Calculated properties

Formula, Symmetry, System, Functional, Remark, Result
In₂AlGaSe₄, No. 1, -, DFT-PBEsol, -, longitudinal speed of sound in a polycrystal 2.746 km/s; transverse speed of sound in a polycrystal 1.539 km/s; elastic Debye temperature 172.7 K
MgGa2GeN4, I-42m, "(100) surface, 9.2 Å film", PET-OMat-S (machine-learned potential), -, surface energy 2.85 J/m²
In₂Al₃P₃S₃, No. 25, -, PET-MAD-S 1.6 (machine-learned potential), -, shear modulus (Hill average) 26.08 GPa; Young's modulus (Hill average) 66.40 GPa; highest zone-centre vibration of the computed cell 457.7 cm⁻¹; Poisson's ratio (Hill average) 0.273; longitudinal speed of sound in a polycrystal 5.076 km/s; transverse speed of sound in a polycrystal 2.837 km/s
Ba₂CuBiO₆, No. 139, "Au(Cu), site fraction 1/4", DFT-PBEsol, -, lattice constant a 5.918 Å; lattice constant c 8.110 Å; mean distance from the doped site to its 6 nearest neighbours 2.020 Å; change in volume per atom 3.272 %
AlSiCN (112̄0), No. 156, 9.3 Å thick film, MVS, -, calculated band gap 2.84 eV
SrNi4Ga2, I4/mcm, "(101) surface, 13.1 Å film", MACE-MPA-0 (machine-learned potential), -, surface energy 1.21 J/m²
Mo₄SSe₂Te₅, No. 8, "N(Se) (site 2 of 2), site fraction 1/4", DFT-HSE06, doubtful, net spin moment of the cell 0.500 μB; largest spin moment on one atom 0.185 μB
In3GaPSb3, R3m, "Si substituting for P, 1 in 4", r2SCAN+SOC, doubtful: it includes the strain energy of another functional's geometry, substitution energy 1.14 eV
andalusite (Al₂SiO₅), -, "Te(Si), site fraction 1/4", DFT-PBEsol, -, substitution energy 7.63 eV
Hf4TaSe10, P-3m1, -, HSE06+D3(BJ), -, density of states within about 0.4 eV of the Fermi level 0.152 states/eV per atom
Sc₅Si₃, No. 193, -, DFT-HSE06, -, density of states within about 0.4 eV of the Fermi level 0.433 states/eV per atom
Cu₂Al₂SSe₃, No. 5, "Co(Cu), 8.33% Co-doped", DFT-HSE06, -, lattice constant a 12.18 Å; lattice constant b 5.579 Å; lattice constant c 5.556 Å; mean distance from the doped site to its 4 nearest neighbours 2.430 Å; change in volume per atom 0.058 %
Pt₅Au (110), No. 123, 7.9 Å thick film, DFT-r2SCAN, -, work function 5.64 eV
Cs₂CeCl₆ (dicesium cerium hexachloride), No. 225, "(111) surface, 18.3 Å thick film", DFT-PBEsol, -, electron affinity 5.16 eV
BaIr8P4, I4/m, "(110) surface, 22.0 Å film", DFT-r2SCAN, -, mean distance to the nearest neighbour 2.353 Å; distance between the film's outermost nuclei 20.19 Å; shortest distance between two atoms 2.218 Å
Ti₅MnRh₄, No. 123, -, DFT-HSE06, -, calculated band gap 0.00 eV